Calculated properties

Mn on the Al site at the Σ3 (112)[1-10] symmetric tilt GB in L1_2 Al3Sc, solute coverage 0.61 atoms/nm² by RPBE (remark: not checked against measurements; the functionals disagree on the sign) -> E_seg (best site, relative to the matching site in bulk Al3Sc, negative if bound) 0.04 eV